{"compound": "CdAs2", "space_group": "I4122", "system": "Mg substituting for Cd, 1 in 8", "method": "MS-PBEl", "remark": "doubtful: it includes the strain energy of another functional's geometry", "substitutional energy [eV]": -0.86}
{"compound": "YRh2NiB", "space_group": "P2/m", "system": "substitutional C impurity at the B site (C_{B}), site fraction 1/6", "method": "DFT-HSE06", "substitutional energy [eV]": 1.84}
{"compound": "Hf2Ti2Al3", "space_group": "Cmmm", "system": "substitutional Na impurity at the Hf site (Na_{Hf}), site fraction 1/8", "method": "DFT-HSE06", "substitutional energy [eV]": 3.27}
{"compound": "HfMoN", "space_group": "P4/nmm", "system": "substitutional Se impurity at the N site (Se_{N}), site fraction 1/8", "method": "DFT-PBEsol", "substitutional energy [eV]": 4.64}
{"compound": "Fe4Al3B2", "space_group": "P4/mmm", "system": "substitutional Zn impurity at the Al site (Zn_{Al}) (next to 2 Al, 4 B and 8 Fe), site fraction 1/12", "method": "OFR2", "remark": "doubtful: it includes the strain energy of another functional's geometry", "substitutional energy [eV]": 1.51}
{"compound": "ZnInGeN3", "space_group": "P2_1", "system": "substitutional Ga impurity at the Ge site (Ga_{Ge}), site fraction 1/6", "method": "SevenNet-l3i5 (machine-learned potential)", "substitutional energy [eV]": 0.34}
{"compound": "Sn2WMo2S10", "space_group": "P1", "system": "In substituting for Sn, 1 in 4", "method": "rVV10", "substitutional energy [eV]": 0.23}
{"compound": "Y7Rh3", "space_group": "P6_3mc", "system": "substitutional Lu impurity at the Y site (Lu_{Y}) (site 1 of 3), site fraction 1/28", "method": "PET-OMat-S (machine-learned potential)", "substitutional energy [eV]": -0.12}
{"compound": "beta-W", "system": "substitutional Cu dopant (Cu_{W}) (12-fold site), site fraction 1/32", "method": "PET-OMat-S (machine-learned potential)", "substitutional energy [eV]": 1.10}
{"compound": "chalcopyrite AgAlSe2", "system": "substitutional Ru impurity at the Ag site (Ru_{Ag}), site fraction 1/10", "method": "DFT-r2SCAN", "substitutional energy [eV]": 2.31}
{"compound": "Hf4SeS", "space_group": "P-6m2", "system": "substitutional Zr impurity at the Hf site (Zr_{Hf}) (3-fold site), site fraction 1/16", "method": "MS1", "substitutional energy [eV]": -0.13}
{"compound": "Fe2CoPd9", "space_group": "P4/mmm", "system": "substitutional Ni impurity at the Co site (Ni_{Co}), site fraction 1/4", "method": "DFT-PBEsol", "substitutional energy [eV]": -0.23}
{"compound": "Pt5PdZn2", "space_group": "Pbam", "system": "substitutional Cu impurity at the Zn site (Cu_{Zn}), site fraction 1/8", "method": "PET-MAD-S 1.6 (machine-learned potential)", "substitutional energy [eV]": 1.01}
{"compound": "chalcopyrite CuAlS2", "space_group": "I-42d", "system": "substitutional Se impurity at the Cu site (Se_{Cu}), site fraction 1/8", "method": "DFT-HSE06", "remark": "doubtful: it includes the strain energy of another functional's geometry", "substitutional energy [eV]": 3.53}
{"compound": "Hf5Si3", "space_group": "P63/mcm", "system": "In substituting for Si, 1 in 12", "method": "PET-OMat-S (machine-learned potential)", "substitutional energy [eV]": 1.98}
{"compound": "Ti2N", "space_group": "P-3m1", "system": "substitutional O impurity at the N site (O_{N}), site fraction 1/9", "method": "DFT-r2SCAN", "substitutional energy [eV]": -1.74}